DFT results

| compound | space group | case | theory | result |
|---|---|---|---|---|
| Ga6Cu5ScSi | No. 8 | close pair | BLYP | DOS near E_F (about ±0.4 eV) 0.281 states/eV per atom |
| FeRu2HfC | No. 123 | neutral vacant Fe site (Va(Fe)), 30-atom cell | PBEsol | DOS near E_F (about ±0.4 eV) 0.576 states/eV per atom; spin polarization around the Fermi energy -6.13 %; net spin magnetic moment per cell 1.011 Bohr magnetons; max. atomic spin moment m_s 0.624 Bohr magnetons |